First-principles data

Crystal; Theory; max. C-H bond length (adsorbate) [Å]; C–C bond length in the adsorbate [Å]
C2H6 adsorbed on Ru(10-11); rev-vdW-DF2; 1.12; 1.52